First-principles data

[DFT-r2SCAN] monoclinic HfO2 (P21/c), H migration by the interstitial mechanism, path: the lowest for long-range travel within one plane, charge +1 (remark: a rival form or path lies close; not checked against measurements): migration volume ΔVm = ∂Em/∂P = 1.2 Å^3, ∂Em/∂ε_biax in the (001) plane, tensile strain positive = -3 meV/%, slope of the hopping barrier versus tensile strain for uniaxial loading along [100] = 4 meV/%